vacant O site near the interface of amorphous Al2O3 on bixbyite-phase In2O3(001), 0.0 Å from interface 2 in a-Al2O3, coordinated by 2 Al and 2 In
functional: DFT-HSE06
remark: one site in one model; a metastable level; the defect moves or rebonds away from this site; a nearby site is lower; a lower state of another sort isn't counted; not converged with the cell's size; this method missed its lab check; includes rebonding
vertical level above valence band of bixbyite In2O3 (charge 0 to +1): 1.28 eV
mass-weighted displacement ΔQ between the charge states (+1/0): 15.8 amu^½ Å